DFT results

Task: estimate the r2SCAN + spin-orbit coupling result for Cr2AcKO8 in P-3m1.
Answer: SOC-induced valence-band spin splitting 0.00 meV, valence-band spin-splitting strength αv 0.00 eV Å, energy separation of the spin-split conduction bands 0.00 meV and conduction-band spin-splitting constant α 0.00 eV Å

Task: estimate the r²SCAN result for Hf7CaO15 in P-1.
Answer: electron density-of-states effective mass 7.3 m0, effective density of states in the conduction band at 300 K 5e+20 per cm³, energy offset of the second conduction band from the first 0.01 eV, mh* 2.8 m0, valence-band density-of-states effective mass 4.5 m0 and Nv at 300 K 2.4e+20 per cm³